{"formula": "bare rutile-phase TiO2 (110) substrate", "case": "Cl atom (bonded to Ti of the surface) of reacted MoO2Cl2 (split into ClMoO2 (on O and Ti) and Cl (on Ti)), surface coverage 0.87 nm⁻²", "xc": "r²SCAN+rVV10", "remark": "other products may be lower", "Cl–Ti bond length to the surface [Å]": 2.22, "perpendicular height above the outermost heavy atom of the adsorbate-free substrate [Å]": 1.3}
{"formula": "clean (-111)-oriented monoclinic HfO2 surface", "case": "Cl atom (in Cl3Ti; bonded to Ti, and to Hf of the surface) of the adsorbed product of the step TiCl3* → TiCl2* + Cl* (earlier: TiCl4 dissociates at its bond to Cl), surface coverage 0.76 nm⁻²", "xc": "r²SCAN+rVV10", "remark": "the product may have lower forms", "d(Cl–Ti) [Å]": 2.29, "Cl–Hf bond length to the surface [Å]": 2.86, "perpendicular height above the outermost heavy atom of the adsorbate-free substrate [Å]": 1.4}